When yttrium-doped Hf0.5Zr0.5O2 in the polar Pca2_1 phase, Y on 6.25% of cation sites with compensating V_O on 1.56% of O sites ((001) film at 0% biaxial strain, one quasi-random Hf15Zr15Y2O63 cell) is calculated with LDA (remark: not checked against measurements), the calculated energy gap (counting any defect levels) is 3.36 eV.